Simulation summary

amorphous InGaZnO4 generated with a cooling rate of 270 K/ps, nearest metal to an H on metal at an O vacancy holding one H (charge -1; with two electrons trapped on metals)
functional: HSE06 ΔSCF on r²SCAN geometries
remark: not checked against measurements; a learned potential made the glass; most sites may ionize in a larger cell; some sites aren't minima in HSE06; some sites include a lasting rearrangement of the glass; most sites are probably less stable than at charge +1
scatter (1σ) of the core-level Ga 2p binding-energy shift (over 13 sites where that is Ga): 0.24 eV